Task: estimate the DFT-r2SCAN result for monoclinic LaTaO4 (P21/c).
Answer: bulk modulus K 97 GPa

Q: What does r²SCAN+U+rVV10 give for KCu3O4 (P4/mmm)?
A: The ΔEf is -0.92 eV/atom.

Task: estimate the DFT-r2SCAN result for Pt2Si3 (P21/c).
Answer: atomic volume 16.0 Å³ per atom

Task: estimate the DFT-r2SCAN result for Pd3Pt3Si2Sn (P-6).
Answer: net magnetization 0.00 Bohr magnetons per atom

Q: What does r²SCAN+rVV10 give for Hf3InSe6 (P-31m)?
A: The net magnetization is 0.00 Bohr magnetons per atom.

Task: estimate the DFT-HSE06 result for LuAu3Sc2O6 (P63/mcm).
Answer: theoretical minimum direct band gap 3.17 eV and bandgap calculated with spin–orbit coupling (SOC) 2.91 eV

Task: estimate the DFT-r2SCAN result for LiPt3 (Cmmm).
Answer: atomic volume 14.4 Å³ per atom

Task: estimate the DFT-HSE06 result for O12Tl3Y5 (P63mc).
Answer: net magnetization 0.00 Bohr magnetons per atom